At the r2SCAN+U level, the (3 1 0) face of α-cobalt metavanadate (remark: perhaps lowered by a distortion) shows a surface energy of 0.86 J/m2.